r²SCAN run on lanthanum nickel iridium antimonide (La2Ni3IrSb4) in P-4m2, no. 115, 121Sb Mössbauer spectrum finished: mean isomer shift δ with respect to InSb = 1.29 mm/s